amorphous In-Ga-Zn oxide (In:Ga:Zn = 3:2:1), O atom (bonded to 3 In and 1 Ga at 2.07 to 2.35 Å), defect-free, quenched sample 8 by r2SCAN with semicore states (remark: such values missed their lab check; a learned potential made the glass) => electric quadrupole coupling constant C_Q of the O-17 nucleus -1.78 MHz